reactant complex of the gas-phase protolysis Hf(N(CH3)2)3Cp + HCOOH → Hf(N(CH3)2)2(HCOO)Cp + HN(CH3)2, spin multiplicity 1 | ωB97M-V//ωB97X-D3(BJ) (remark: not checked against measurements) | 298 K enthalpy referenced to the isolated reactants: -53.6 kJ mol⁻¹